Computed values

Q: What does HSE06 on r2SCAN geometries give for an O atom (bonded to 2 In and 2 Zn; 2.96 Å from the defect) at interstitial H (charge +1; as a hydroxyl; nearest metals Zn at 2.4 Å, Ga at 2.4 Å, Zn at 2.6 Å, In at 2.7 Å and Ga at 2.8 Å) in amorphous indium gallium zinc oxide with an atomic ratio of In:Ga:Zn = 1:1:4 (remark: such values missed their lab check; a learned potential made the glass; includes a lasting rearrangement of the glass)?
A: The nuclear quadrupole coupling constant C_Q of ¹⁷O is 2.22 MHz.

Task: estimate the HSE06 on r2SCAN geometries result for an O atom (neighbours Ga at 1.86 Å (which has 4 O), Zn at 2.02 Å (3 O), Zn at 2.03 Å (5 O), Zn at 2.15 Å (4 O); 2.67 Å from the defect) at an O vacancy (charge 0; the missing O was bonded to 1 Ga and 3 Zn; nearest metals Zn at 1.5 Å, Ga at 1.7 Å, Zn at 2.2 Å, Zn at 2.2 Å and Zn at 3.3 Å) in a-GaZnO (Ga:Zn = 1:2) (remark: such values missed their lab check; a learned potential made the glass).
Answer: nuclear quadrupole coupling constant C_Q of ¹⁷O 3.54 MHz and EFG asymmetry parameter η 0.64

Q: What does DFT (r2SCAN) give for an O atom (bonded to 3 In and 1 Zn; 2.76 Å from the defect) at an O vacancy (charge +2; the missing O was bonded to 3 In; nearest metals In at 2.2 Å, In at 2.5 Å, In at 3.1 Å, Ga at 3.5 Å and In at 3.5 Å) in amorphous indium gallium zinc oxide with an atomic ratio of In:Ga:Zn = 3:1:1 (remark: such values missed their lab check; a learned potential made the glass)?
A: The nuclear quadrupole coupling constant C_Q of ¹⁷O is 3.77 MHz and the EFG asymmetry parameter η is 0.26.

Q: What does LAK on r2SCAN geometries give for an O atom (bonded to 3 In and 1 Zn; 2.59 Å from the defect) at interstitial H (charge -1; as H on metal; nearest metals In at 1.9 Å, In at 2.5 Å, In at 2.5 Å, Zn at 2.5 Å and Ga at 2.7 Å) in amorphous In-Ga-Zn oxide (In:Ga:Zn = 2:1:3) (remark: such values missed their lab check; a learned potential made the glass; usually not the lowest form at this charge)?
A: The nuclear quadrupole coupling constant C_Q of ¹⁷O is 1.29 MHz.

Q: What does LAK on r2SCAN geometries give for an O atom (bonded to 1 In, 2 Ga and 1 Zn; 2.96 Å from the defect) at an O vacancy with one H 3.3 Å away (charge -1; as H on metal; the missing O was bonded to 2 Ga and 1 Zn; the metals nearest to the vacant site are In at 1.5 Å, Ga at 1.8 Å, Zn at 2.1 Å, In at 3.2 Å and Ga at 3.3 Å) in amorphous In-Ga-Zn oxide (In:Ga:Zn = 1:2:1) (remark: such values missed their lab check; a learned potential made the glass; metals trap two of the electrons, and in HSE06 such forms are almost never as stable as charge +1)?
A: The nuclear quadrupole coupling constant C_Q of ¹⁷O is 1.45 MHz.

Q: What does LAK on r2SCAN geometries give for an O atom (bonded to 1 In, 1 Ga and 1 Zn; to 2 In, 1 Ga and 1 Zn without the defect; 2.88 Å from the defect) at an O vacancy (charge 0; the missing O was bonded to 2 In, 1 Ga and 1 Zn; nearest metals In at 1.7 Å, Ga at 1.8 Å, In at 2.7 Å, Zn at 2.7 Å and Ga at 3.6 Å) in amorphous In-Ga-Zn oxide (In:Ga:Zn = 3:1:2) (remark: such values missed their lab check; a learned potential made the glass)?
A: The nuclear quadrupole coupling constant C_Q of ¹⁷O is 2.86 MHz.

Q: What does DFT (r2SCAN) give for an O atom (bonded to 2 In and 1 Ga; 3.49 Å from the defect) at interstitial H (charge +1; as a hydroxyl; nearest metals Ga at 2.5 Å, In at 2.6 Å, In at 2.7 Å, In at 2.8 Å and In at 2.8 Å) in amorphous indium gallium zinc oxide with an atomic ratio of In:Ga:Zn = 3:2:1 (remark: such values missed their lab check; a learned potential made the glass)?
A: The nuclear quadrupole coupling constant C_Q of ¹⁷O is 4.73 MHz and the EFG asymmetry parameter η is 0.72.

Q: What does LAK on r2SCAN geometries give for an O atom (bonded to 2 Ga and 1 Zn at 1.87 to 2.01 Å) in amorphous Ga-Zn oxide (Ga:Zn = 1:1) (defect-free, quenched sample 8) (remark: such values missed their lab check; a learned potential made the glass)?
A: The nuclear quadrupole coupling constant C_Q of ¹⁷O is -2.89 MHz.